DFT results

We ran harmonic transition-state theory on optB88-vdW//rev-vdW-DF2 on decomposition of adsorbed COH to adsorbed OH and adsorbed atomic carbon on the Mo(110) surface (remark: the same calculation in rev-vdW-DF2 missed its lab check on barriers) and found that its log10 of the forward rate constant in s⁻¹ at 200 °C is 5.5, its log10 of the forward rate constant in s⁻¹ at 300 °C is 6.7, its log10 of the forward rate constant in s⁻¹ at 400 °C is 7.6 and its log₁₀(k_−1/s⁻¹), reverse step, per site with θ = 1 for each reacting adsorbate, T = 300 °C is -5.6.